Relaxed structures from a DFT study of the ligand transfer O* + SO2Cl2 → O-SO2Cl* + Cl*, which hands Cl to a top Co atom (originally bonded to 5 O) on bare CoO(100)

They can include metastable forms and reference structures, such as a clean host or a free molecule. Learned potentials proposed many of the starting structures, and made any amorphous part.

A slab (Cl2Co64O66S), relaxed in r2SCAN+rVV10 with the first 32 atoms held:
133
Lattice="11.9444 0 0 2.9861 11.9028 0 0 0 22.5" pbc="T T F"
Co 1.493 1.45 6.023
Co 4.479 1.45 6.024
Co 7.465 1.45 6.023
Co 10.451 1.45 6.024
O 2.986 2.96 6
O 5.972 2.96 6
O 8.958 2.96 6
O 11.944 2.96 6
Co 1.493 4.425 6.023
Co 4.479 4.425 6.024
Co 7.465 4.425 6.024
Co 10.452 4.425 6.024
O 2.986 5.935 6
O 5.972 5.935 6
O 8.958 5.935 6
O 11.944 5.935 6
Co 4.479 7.401 6.023
Co 7.465 7.401 6.024
Co 10.451 7.401 6.024
Co 13.438 7.401 6.024
O 2.986 8.911 6
O 5.972 8.911 6
O 8.958 8.911 6
O 11.944 8.911 6
Co 4.479 10.377 6.023
Co 7.465 10.377 6.024
Co 10.451 10.377 6.023
Co 13.438 10.377 6.024
O 2.986 11.887 6
O 5.972 11.887 6
O 8.958 11.887 6
O 11.944 11.887 6
Co 2.986 0.022 8.091
Co 5.974 0.019 8.089
Co 8.959 0.023 8.096
Co 11.94 0.028 8.091
O 1.485 1.516 8.107
O 4.477 1.519 8.104
O 7.471 1.505 8.105
O 10.453 1.52 8.116
Co 2.98 3 8.093
Co 5.977 2.996 8.094
Co 8.957 3.002 8.097
Co 11.949 3.006 8.105
O 1.492 4.505 8.131
O 4.475 4.504 8.12
O 7.465 4.49 8.114
O 10.466 4.5 8.131
Co 2.977 5.977 8.117
Co 5.975 5.975 8.117
Co 8.961 5.974 8.102
Co 11.952 5.977 8.12
O 4.463 7.468 8.125
O 7.462 7.457 8.118
O 10.471 7.46 8.132
O 13.425 7.47 8.118
Co 5.974 8.949 8.091
Co 8.959 8.94 8.1
Co 11.95 8.946 8.114
Co 2.976 8.954 8.104
O 4.465 10.436 8.113
O 7.467 10.44 8.104
O 10.469 10.426 8.122
O 13.433 10.437 8.124
O 2.983 0.028 10.179
O 5.968 0.026 10.179
O 8.95 0.011 10.202
O 11.945 0.046 10.191
Co 1.492 1.522 10.214
Co 4.48 1.516 10.204
Co 7.464 1.508 10.211
Co 10.448 1.525 10.216
O 2.972 2.988 10.177
O 5.99 2.983 10.181
O 8.957 2.986 10.192
O 11.948 3.028 10.215
Co 4.477 4.503 10.192
Co 7.457 4.493 10.232
Co 10.453 4.488 10.23
O 8.967 5.951 10.2
Co 4.472 7.453 10.205
Co 7.453 7.451 10.235
Co 10.462 7.462 10.237
Co 13.515 7.484 10.241
O 8.954 8.943 10.185
O 5.971 8.976 10.178
Co 7.471 10.441 10.21
Co 10.433 10.435 10.209
Co 4.476 10.457 10.201
Co 13.44 10.46 10.226
Co 1.525 4.516 10.268
O 2.953 6.019 10.28
O 5.974 5.984 10.258
O 12.01 6.034 10.306
O 11.991 8.912 10.286
O 2.942 8.971 10.253
O 4.499 4.336 12.187
O 4.456 7.608 12.2
Co 5.994 8.978 12.248
Co 3.002 0.075 12.285
Co 5.946 0.072 12.287
Co 8.951 0.099 12.293
Co 11.937 0.102 12.284
O 4.477 1.494 12.294
O 7.47 1.547 12.326
O 10.45 1.533 12.308
O 1.485 1.56 12.324
Co 2.976 3.01 12.279
Co 6.004 3.012 12.291
Co 8.933 3.04 12.304
Co 11.961 3.031 12.313
O 1.525 4.53 12.346
O 7.486 4.518 12.327
O 10.407 4.458 12.315
Co 8.968 6.036 12.299
O 7.473 7.489 12.324
O 10.437 7.495 12.277
Co 8.945 8.98 12.317
Co 11.871 9.156 12.312
O 7.456 10.44 12.301
O 10.381 10.527 12.285
O 13.445 10.459 12.3
O 4.494 10.556 12.282
Co 11.901 5.822 12.353
Co 3.145 9.094 12.387
Co 6.028 5.989 12.512
Co 3.381 5.886 12.666
O 2.016 7.51 13.395
O 12.163 6.262 14.433
O 12.121 8.725 14.394
S 12.905 7.507 14.457
Cl 4.893 5.939 14.6
Cl 1.944 7.552 16.205
